CsLiTcI$_{6}$ (space group P312, No. 149) by r²SCAN+rVV10 => density of states effective mass for electrons 8.8 m_0, effective DOS N$_{c}$ (T = 300 K) 6.6e+20 per cm³, energy separation to the next conduction band of the same spin 0.00 eV, hole eff. mass 4.6 m_0, m$_{dh}$* 7.7 m_0, N$_{v}$ at 300 K 5.3e+20 per cm³
SrCa$_{2}$S$_{3}$ (space group P$\bar{3}$m1, No. 164) by r2SCAN => density of states effective mass for electrons 1.1 m_0, effective DOS N$_{c}$ (T = 300 K) 2.8e+19 per cm³, splitting between the lowest and second-lowest conduction bands 1.69 eV, hole eff. mass 0.92 m_0, m$_{dh}$* 1.3 m_0, N$_{v}$ at 300 K 3.9e+19 per cm³
Li$_{4}$CuTaO$_{6}$ (space group C2, No. 5) by r2SCAN => density of states effective mass for electrons 22 m_0, effective DOS N$_{c}$ (T = 300 K) 2.5e+21 per cm³, energy separation to the next conduction band of the same spin 0.00 eV, hole eff. mass 11 m_0, m$_{dh}$* 20 m_0, N$_{v}$ at 300 K 2.3e+21 per cm³
K$_{2}$Li$_{2}$PuO$_{4}$ (space group C2/m, No. 12) by r2SCAN => density of states effective mass for electrons 17 m_0, effective DOS N$_{c}$ (T = 300 K) 1.7e+21 per cm³, energy separation to the next conduction band of the same spin 0.01 eV, hole eff. mass 24 m_0, m$_{dh}$* 20 m_0, N$_{v}$ at 300 K 2.3e+21 per cm³
KAg$_{2}$GeF$_{8}$ (space group P$\bar{1}$, No. 2) by r2SCAN => density of states effective mass for electrons 18 m_0, effective DOS N$_{c}$ (T = 300 K) 2e+21 per cm³, energy separation to the next conduction band of the same spin 2.56 eV, hole eff. mass 33 m_0, m$_{dh}$* 19 m_0, N$_{v}$ at 300 K 2e+21 per cm³
hexagonal ZnIn$_{2}$S$_{4}$ (space group P$\bar{3}$m1, No. 164) by r²SCAN+rVV10 => density of states effective mass for electrons 0.24 m_0, effective DOS N$_{c}$ (T = 300 K) 2.9e+18 per cm³, splitting between the lowest and second-lowest conduction bands 0.56 eV, hole eff. mass 2.9 m_0, m$_{dh}$* 7.2 m_0, N$_{v}$ at 300 K 4.9e+20 per cm³
MnC4N6 (space group Pnnm) by r2SCAN => density of states effective mass for electrons 4.6 m_0, effective DOS N$_{c}$ (T = 300 K) 2.5e+20 per cm³, energy separation to the next conduction band of the same spin 0.07 eV, m$_{dh}$* 25 m_0, N$_{v}$ at 300 K 3.2e+21 per cm³, VB1–VB2 splitting in the spin channel of the VBM 0.42 eV
FrPH (space group P1, No. 1) by r²SCAN+rVV10 => density of states effective mass for electrons 0.75 m_0, effective DOS N$_{c}$ (T = 300 K) 1.6e+19 per cm³, splitting between the lowest and second-lowest conduction bands 1.06 eV, hole eff. mass 4.0 m_0, m$_{dh}$* 7.4 m_0, N$_{v}$ at 300 K 5e+20 per cm³
TlNpO$_{2}$(CO$_{3}$) (space group P6$_{3}$/mmc, No. 194) by r2SCAN => density of states effective mass for electrons 24 m_0, effective DOS N$_{c}$ (T = 300 K) 2.9e+21 per cm³, energy separation to the next conduction band of the same spin 0.00 eV, m$_{dh}$* 29 m_0, N$_{v}$ at 300 K 3.9e+21 per cm³, VB1–VB2 splitting in the spin channel of the VBM 0.00 eV
NiNF (space group P$\bar{3}$m1, No. 164) by r²SCAN+rVV10 => density of states effective mass for electrons 1.6 m_0, effective DOS N$_{c}$ (T = 300 K) 5.2e+19 per cm³, energy separation to the next conduction band of the same spin 2.88 eV, E$_{CBM}$(opposite spin) − E$_{CBM}$ 1.85 eV, hole eff. mass 9.8 m_0, m$_{dh}$* 16 m_0
α-MgSO$_{4}$ by r2SCAN => density of states effective mass for electrons 0.50 m_0, effective DOS N$_{c}$ (T = 300 K) 8.9e+18 per cm³, splitting between the lowest and second-lowest conduction bands 1.84 eV, hole eff. mass 2.3 m_0, m$_{dh}$* 2.9 m_0, N$_{v}$ at 300 K 1.3e+20 per cm³
SrMg2Br6 (space group P-31m) by r²SCAN+rVV10 => density of states effective mass for electrons 0.30 m_0, effective DOS N$_{c}$ (T = 300 K) 4.2e+18 per cm³, splitting between the lowest and second-lowest conduction bands 1.01 eV, hole eff. mass 3.1 m_0, m$_{dh}$* 10 m_0, N$_{v}$ at 300 K 8.4e+20 per cm³
CsRbP3 (space group Fmmm) by r²SCAN+rVV10 => density of states effective mass for electrons 1.2 m_0, effective DOS N$_{c}$ (T = 300 K) 3.3e+19 per cm³, splitting between the lowest and second-lowest conduction bands 0.27 eV, hole eff. mass 0.84 m_0, m$_{dh}$* 0.86 m_0, N$_{v}$ at 300 K 2e+19 per cm³
KAuO2 (space group Cmcm) by r2SCAN => density of states effective mass for electrons 2.5 m_0, effective DOS N$_{c}$ (T = 300 K) 9.9e+19 per cm³, splitting between the lowest and second-lowest conduction bands 0.00 eV, hole eff. mass 2.7 m_0, m$_{dh}$* 5.1 m_0, N$_{v}$ at 300 K 2.9e+20 per cm³
C10H8CdCl2I2N2 (space group P21/c) by r²SCAN+rVV10 => density of states effective mass for electrons 10 m_0, effective DOS N$_{c}$ (T = 300 K) 7.9e+20 per cm³, splitting between the lowest and second-lowest conduction bands 0.00 eV, hole eff. mass 0.86 m_0, m$_{dh}$* 4.2 m_0, N$_{v}$ at 300 K 2.1e+20 per cm³
K2CeCu2Se4 (space group C2/m) by r²SCAN+rVV10 => density of states effective mass for electrons 25 m_0, effective DOS N$_{c}$ (T = 300 K) 3.1e+21 per cm³, splitting between the lowest and second-lowest conduction bands 0.01 eV, hole eff. mass 1.3 m_0, m$_{dh}$* 4.1 m_0, N$_{v}$ at 300 K 2.1e+20 per cm³
Li2SrTiO4 (space group P3121) by r2SCAN => density of states effective mass for electrons 0.91 m_0, effective DOS N$_{c}$ (T = 300 K) 2.2e+19 per cm³, splitting between the lowest and second-lowest conduction bands 0.29 eV, hole eff. mass 10 m_0, m$_{dh}$* 18 m_0, N$_{v}$ at 300 K 1.9e+21 per cm³
SiH$_{3}$F (space group P2$_{1}$/c, No. 14) by r²SCAN+rVV10 => density of states effective mass for electrons 1.4 m_0, effective DOS N$_{c}$ (T = 300 K) 4.1e+19 per cm³, splitting between the lowest and second-lowest conduction bands 0.58 eV, hole eff. mass 4.9 m_0, m$_{dh}$* 5.9 m_0, N$_{v}$ at 300 K 3.6e+20 per cm³
KCeCr$_{2}$O$_{8}$ (space group P$\bar{3}$m1, No. 164) by r²SCAN+U => density of states effective mass for electrons 4.3 m_0, effective DOS N$_{c}$ (T = 300 K) 2.3e+20 per cm³, energy separation to the next conduction band of the same spin 0.00 eV, E$_{CBM}$(opposite spin) − E$_{CBM}$ 0.03 eV, m$_{dh}$* 28 m_0, N$_{v}$ at 300 K 3.7e+21 per cm³
CaScGa (space group Pnma, No. 62) by r2SCAN => density of states effective mass for electrons 0.55 m_0, effective DOS N$_{c}$ (T = 300 K) 1e+19 per cm³, splitting between the lowest and second-lowest conduction bands 0.35 eV, hole eff. mass 1.2 m_0, m$_{dh}$* 4.2 m_0, N$_{v}$ at 300 K 2.1e+20 per cm³
C$_{17}$H$_{17}$N$_{3}$O$_{2}$S (space group P2$_{1}$, No. 4) by r²SCAN+rVV10 => density of states effective mass for electrons 17 m_0, effective DOS N$_{c}$ (T = 300 K) 1.7e+21 per cm³, splitting between the lowest and second-lowest conduction bands 0.00 eV, hole eff. mass 19 m_0, m$_{dh}$* 15 m_0, N$_{v}$ at 300 K 1.4e+21 per cm³
SrAgCuSe$_{2}$ (space group C2/m, No. 12) by r2SCAN => density of states effective mass for electrons 0.17 m_0, effective DOS N$_{c}$ (T = 300 K) 1.8e+18 per cm³, splitting between the lowest and second-lowest conduction bands 0.29 eV, hole eff. mass 0.50 m_0, m$_{dh}$* 1.7 m_0, N$_{v}$ at 300 K 5.4e+19 per cm³
Fr$_{2}$Na$_{3}$Cl$_{5}$ (space group Immm, No. 71) by r²SCAN+rVV10 => density of states effective mass for electrons 0.50 m_0, effective DOS N$_{c}$ (T = 300 K) 8.8e+18 per cm³, splitting between the lowest and second-lowest conduction bands 1.16 eV, hole eff. mass 12 m_0, m$_{dh}$* 14 m_0, N$_{v}$ at 300 K 1.4e+21 per cm³
Cs$_{2}$Pm$_{2}$ZrS$_{6}$ (space group C2/m, No. 12) by r²SCAN+rVV10 => density of states effective mass for electrons 0.85 m_0, effective DOS N$_{c}$ (T = 300 K) 2e+19 per cm³, splitting between the lowest and second-lowest conduction bands 0.36 eV, hole eff. mass 0.97 m_0, m$_{dh}$* 2.2 m_0, N$_{v}$ at 300 K 7.9e+19 per cm³